Computed values

formula  space group  case  method  result
2H-AgGaO2  -  -  PBE  minimum optical phonon frequency ω_min at the Γ point (imaginary modes negative) 38.08 cm^-1; ε∞ (isotropic average) 6.099; static refractive index n(0) averaged over directions 2.470
gallium sulfide (GaS)  R-3m, No. 166  (0001) biaxial strain, ε = -2.4%  r²SCAN+rVV10  minimum optical phonon frequency ω_min at the Γ point (imaginary modes negative) 75.49 cm^-1
GeZrO4  Cmmm, No. 65  -  PBE+U  minimum optical phonon frequency ω_min at the Γ point (imaginary modes negative) 118.2 cm^-1
indium gallium zinc oxide (InGaZnO4)  R3m, No. 160  (0001) biaxial strain, ε = +1.2%  PBEsol  minimum optical phonon frequency ω_min at the Γ point (imaginary modes negative) 87.27 cm^-1